Q: What does r2SCAN+rVV10 give for monolayer CuBiP2S6 with a CuInP2S6-type structure (uniform polarization reversal at fixed lattice, starting with the dipole pointing up, s is the path length over all atoms) (remark: not checked against measurements)?
A: The ΔV at s = 0.3 Å (vacuum above minus vacuum below) is 0.27 V, the ΔV at s = 0.69 Å (vacuum above minus vacuum below) is 0.21 V, the ΔV at s = 0.99 Å (vacuum above minus vacuum below) is 0.14 V, the ΔV at s = 1.39 Å (vacuum above minus vacuum below) is 0.08 V, the ΔV at s = 1.73 Å (vacuum above minus vacuum below) is 0.04 V and the ΔV at s = 2.01 Å (vacuum above minus vacuum below) is 0.00 V.